RPBE predicts that the Σ13 (510)[001] symmetric tilt grain boundary in rock-salt TiN (remark: not checked against measurements) has a work of separation per unit area of 0.94 J/m².
optB88-vdW//r2SCAN+rVV10 gives tricarbonyl(trimethylenemethane)ruthenium adsorbed on amorphous SiO2 with 4.1 Si-CH3 groups/nm² (1.45 nm² of surface per supercell) (remark: not checked against measurements; one patch of a glass that a learned potential made; the slab may have a lower form) a molecular adsorption energy (negative if bound) of -0.71 eV.
B2GP-PLYP-D3(BJ)//ωB97X-D3(BJ) predicts that the gas-phase ion-pair formation e⁻ + SiH(OMe) → SiH⁻ + OCH3⁺ (rearranged) + e⁻ (remark: not checked against measurements) has a thermochemical threshold at 0 K of 10.66 eV.
BEEF-vdW on rev-vdW-DF2 geometries predicts that an ordered monolayer of the phosphonic acid C18H39O3P (R-PO(OH)2 → RPO3H* + H*, R = octadecyl, H* on a surface anion) on bare monoclinic HfO2(-111) substrate (Γ = 4.58 molecules nm⁻², 2/cell) (remark: this kind of calculation missed its lab check; such changes were mostly too negative; a proton has passed between the heads, so the equation gives their average form) has a work function shift ΔΦ on coating (vacuum-level step, excluding band bending) of -1.19 eV.
CCSD(T)//ωB97X-D3(BJ) predicts that gaseous C2HF3 (name: trifluoroethylene) (remark: the ion is at best metastable) has an AEA of -0.66 eV.
r2SCAN with spin–orbit coupling + Boltzmann transport with a constant mean free path gives Mg5Hg3 (space group No. 193) (geometry optimized at the r²SCAN level) (remark: the same calculation in r2SCAN missed its lab check) a nH(295 K) from the magnitude of the mean Hall coefficient of 0.943 ×10²² cm⁻³ and a μH/λ at 295 K (mean free path λ in nm) of 3.45 cm2/V·s.
a mean-field microkinetic model on rev-vdW-DF2 (worse than guessing on published processes) predicts that thermal ALD of RuAl on Al-terminated RuAl(100) from Ru(dmbd)(CO)3, then Al(C2H5)3 (doses: 10 Pa for 2 s then 100 Pa for 10 s, with 5 s purges, dmbd: 2,3-dimethylbutadiene) (remark: this model missed its lab check; growth from the precursor alone may be false; the model has no sink for the precursor's carbon, so any that stays limits growth; unlimited, CVD-like growth from an endless supply of gas, off the film's composition, with solid C favoured; the co-reactant alone keeps depositing its own metal) has a net growth per cycle of aluminum at a deposition temperature of 400 °C of 18000 atoms/nm² and a net growth per cycle of ruthenium at a deposition temperature of 400 °C of 0.16 atoms/nm².
rev-vdW-DF2//r2SCAN+rVV10 predicts that the reaction Zr* + 4 F* + HCl(g) → Zr vacancy + ZrF3Cl(g) + HF(g) at a top Zr atom (originally bonded to 6 F) on β-ZrF4(-111) slab (periodic surface cell, 1.80 nm² in area) (remark: r2SCAN+rVV10 missed its lab check on which materials etch) has a net reaction energy per atom removed of 2.25 eV.